NiCoPdPt (space group Imma, #74)
functional: DFT (PBEsol)
Poisson's ratio (Voigt–Reuss–Hill average): 0.308
polycrystalline P-wave velocity: 5.187 km s⁻¹
speed of sound (shear waves, polycrystal): 2.731 km s⁻¹
elastic Debye temperature θ<sub>D</sub>: 388.8 K

Pd<sub>2</sub>Nb (space group C2/m, #12)
functional: r2SCAN meta-GGA
DOS within ~0.4 eV of E<sub>F</sub>: 0.606 states/eV per atom
ω<sub>max</sub>(Γ) of the simulation cell: 224.0 1/cm

CuRhTi (space group C2/c, #15)
functional: PET-OMat-S (machine-learned potential)
E<sub>form</sub>: -0.47 eV/atom

MoV<sub>2</sub>TiO<sub>6</sub> (space group R3, #146)
functional: PET-OMat-S (machine-learned potential)
compression modulus: 175 GPa